r2SCAN+rVV10 gives an O atom (in C10H14IrO4; bonded to C and Ir; O-C 1.29 Å, O-Ir 2.05 Å) of the adsorbed product of the step O-H* + Ir(acac)3 → O-Ir(acac)2* + Hacac on (0001)-oriented α-Al$_{2}$O$_{3}$ with its surface hydroxylated to 15.3 bridging OH per nm² (θ = 0.73 nm⁻²) (remark: the product may have lower forms) a z − z(top heavy atom of the adsorbate-free surface) of 2.5 Å.